CaInN in #129 | hybrid DFT (HSE06) (remark: doubtful: it includes the strain energy of another functional's geometry) | formation energy: -0.50 eV/atom